Calculated properties

B2GP-PLYP-D3(BJ)//ωB97X-D3(BJ) predicts that the gas-phase ion-pair formation e⁻ + Sb(SiMe3)Cl2 → Sb(SiMe3)Cl⁺ (rearranged) + Cl⁻ + e⁻ (remark: not checked against measurements) has a thermochemical reaction threshold ΔE(0 K) of 7.07 eV. rev-vdW-DF2 with HSE06 band edges predicts that Ca on Pb's site in rock-salt PbSe in Fm-3m (with the pure elements as reservoirs) (remark: not checked against measurements) has a formation energy with the Fermi level at midgap of -2.98 eV and a thermodynamically stable charge state at EF = E_VBM + Eg/2 of 0.00 e.